DFT results

r2SCAN with HSE06 band edges predicts that a substitutional C impurity at the Si site in β-trisilicon tetranitride in P6_3/m has a (+/0) charge transition level above the VBM of 0.40 eV, a (+/0) charge transition level below the CBM of 5.37 eV, a (0/-) charge transition level above the VBM of 4.22 eV, a (0/-) charge transition level below the CBM of 1.55 eV, a (-/2-) charge transition level above the VBM of 4.36 eV and a (-/2-) charge transition level below the CBM of 1.41 eV.
PBE0 gives Ge on Al's site in wurtzite AlN in P63mc a (+/-) charge transition level above the VBM of 5.15 eV.
r2SCAN with HSE06 band edges predicts that a substitutional In impurity at the Cd site in cadmium oxyorthosilicate in P4/nmm (2c site (0.25, 0.25, 0.46)) (remark: further charges may be stable) has a (+/0) charge transition level above the VBM of 2.50 eV and a (+/0) charge transition level below the CBM of 0.02 eV.
hybrid DFT (HSE06) gives N on S's site in CuNbS3 in Pnma (site 4c at 0.28 0.25 0.4) (remark: further charges may be stable) a (+/-) charge transition level above the VBM of 0.17 eV and a (+/-) charge transition level below the CBM of 0.84 eV.
r2SCAN with HSE06 band edges predicts that an Y antisite on the Ta site in T-yttrium orthotantalate (remark: further charges may be stable) has a (0/-) charge transition level above the VBM of 1.17 eV, a (0/-) charge transition level below the CBM of 4.88 eV, a (-/2-) charge transition level above the VBM of 1.22 eV and a (-/2-) charge transition level below the CBM of 4.83 eV.
hybrid DFT (HSE06) predicts that a P interstitial in SrAgP in P6_3/mmc (remark: further charges may be stable) has a (0/-) charge transition level above the VBM of 0.00 eV and a (0/-) charge transition level below the CBM of 0.89 eV.
r2SCAN+rVV10 with HSE06 band edges predicts that a substitutional Al impurity at the Si site in silicon(IV) selenide in P2_1/c (atomic position 4e: 0.16, 0.15, 0.28) (remark: further charges may be stable) has a (0/-) charge transition level above the VBM of 0.84 eV and a (0/-) charge transition level below the CBM of 2.25 eV.
hybrid DFT (HSE06) predicts that a defect pair of H in an interstitial position and a substitutional As impurity at the Si site in α-quartz silicon(IV) oxide in P3_221 (remark: As_Si–H_i(+2) is lower with its parts further apart) has a (2+/0) charge transition level above the VBM of 2.05 eV and a (2+/0) charge transition level below the CBM of 5.74 eV.
DD-RSH-CAM gives a substitutional Si impurity at the Ga site in silver gallium ditelluride in I-42d (remark: further charges may be stable) a (+/-) charge transition level above the VBM of 1.36 eV and a (+/-) charge transition level below the CBM of 0.22 eV.
r2SCAN with HSE06 band edges gives a substitutional Al impurity at the Zn site in Cu2ZnSnSeS3 in P1 a (+/0) charge transition level above the VBM of 1.14 eV and a (+/0) charge transition level below the CBM of 0.01 eV.
hybrid DFT (HSE06) predicts that a substitutional Ta impurity at the W site in 3R-tungsten(IV) selenide has a (0/-) charge transition level above the VBM of 0.09 eV and a (0/-) charge transition level below the CBM of 1.45 eV.
DFT (r2SCAN) gives a defect pair of F in an interstitial position and a substitutional Sn impurity at the In site in indium gallium zinc oxide in P2/m (alloy with ordered site occupancy) (remark: Sn_In–F_i(+1) is lower with its parts further apart; the host may rearrange around Sn_In–F_i(+1); Sn_In–F_i(0) is lower with its parts further apart; Sn_In–F_i can rearrange into a lower defect) a (+/0) charge transition level above the VBM of -0.03 eV.
hybrid DFT (HSE06) predicts that a Mg vacancy in MgHg2CdTe4 in I-42m (remark: further charges may be stable) has a (2+/0) charge transition level above the VBM of 0.26 eV, a (2+/0) charge transition level below the CBM of 0.85 eV, a (0/2-) charge transition level above the VBM of 0.57 eV and a (0/2-) charge transition level below the CBM of 0.55 eV.
r2SCAN+rVV10 with HSE06 band edges gives a S vacancy in Ag2CdSiSe3S in Cm a (2+/0) charge transition level above the VBM of 0.03 eV, a (2+/0) charge transition level below the CBM of 1.49 eV, a (0/-) charge transition level above the VBM of 1.26 eV and a (0/-) charge transition level below the CBM of 0.25 eV.
hybrid DFT (HSE06) predicts that a substitutional F impurity at the O site in praseodymium oxide bromide in P4/nmm (remark: further charges may be stable; 4f levels left out) has a (+/-) charge transition level above the VBM of 5.31 eV and a (+/-) charge transition level below the CBM of 0.21 eV.
r2SCAN with HSE06 band edges gives a substitutional K impurity at the Ba site in Ba5Pt2O9 in P321 (2d site at (1/3, 2/3, 0.25)) (remark: further charges may be stable; Its formation energy is below zero at every Fermi level, so either the crystal takes up this defect in bulk, or a competing phase that would limit it isn't listed) a (0/-) charge transition level above the VBM of 0.84 eV and a (0/-) charge transition level below the CBM of 2.83 eV.
hybrid DFT (HSE06) gives a substitutional vanadium impurity at the Zn site in zinc monoxide (remark: further charges may be stable) a (3+/2+) charge transition level above the VBM of 0.46 eV, a (3+/2+) charge transition level below the CBM of 2.07 eV, a (2+/+) charge transition level above the VBM of 1.34 eV and a (2+/+) charge transition level below the CBM of 1.18 eV.
r2SCAN with HSE06 band edges gives interstitial Si in Hf3SiO8 in I-42m a (-/2-) charge transition level above the VBM of 4.60 eV, a (-/2-) charge transition level below the CBM of 1.71 eV, a (2-/3-) charge transition level above the VBM of 6.08 eV and a (2-/3-) charge transition level below the CBM of 0.23 eV.
r2SCAN+rVV10 with HSE06 band edges gives an As interstitial in In8As7P in F-43m a (2+/+) charge transition level above the VBM of 0.13 eV, a (2+/+) charge transition level below the CBM of 0.40 eV, a (+/0) charge transition level above the VBM of 0.42 eV and a (+/0) charge transition level below the CBM of 0.11 eV.
hybrid DFT (HSE06) predicts that a Cd vacancy in CdZnSe2 in I-42d (remark: further charges may be stable) has a (2+/0) charge transition level above the VBM of 0.46 eV, a (2+/0) charge transition level below the CBM of 1.44 eV, a (0/2-) charge transition level above the VBM of 0.73 eV and a (0/2-) charge transition level below the CBM of 1.17 eV.
r2SCAN with HSE06 band edges gives Zn on Sc's site in ZnSc2O4 in Fd-3m (remark: further charges may be stable) a (0/-) charge transition level above the VBM of 1.20 eV and a (0/-) charge transition level below the CBM of 3.68 eV.
hybrid DFT (HSE06) gives Li on Be's site next to a vacancy of O in wurtzite BeO in P63mc (remark: Li_Be–v_O(-3) is lower with its parts further apart) a (-/3-) charge transition level above the VBM of 9.06 eV and a (-/3-) charge transition level below the CBM of 0.52 eV.
hybrid DFT (HSE06) gives a defect pair of H in an interstitial position and a Si vacancy in sinoite (disilicon dinitride oxide) (remark: the host may rearrange around v_Si–H_i(-1)) a (-/2-) charge transition level above the VBM of 3.08 eV and a (-/2-) charge transition level below the CBM of 3.52 eV.
hybrid DFT (HSE06) predicts that a substitutional Hf impurity at the Sc site in discandium trisulfide in P-1 (Wyckoff position 2i (0.33, 0.84, 0.48)) has a (+/0) charge transition level above the VBM of 2.19 eV and a (+/0) charge transition level below the CBM of 0.04 eV.